[DFT (r2SCAN)] C16H12Ag2N8 (P-1, no. 2): r2SCAN band gap without spin-orbit coupling = 2.72 eV
[DFT (r2SCAN)] intermetallic Ca5Pd3 (I4/mcm, no. 140): DOS(E_F) = 0.50 per eV per atom